Computed values

NaLiMgZrSe4 (space group P2/m)
functional: Hartree-Fock
energy of mixing from Na2MgZrSe4 and Li2MgZrSe4 in the P2/m structure: 17.84 meV/atom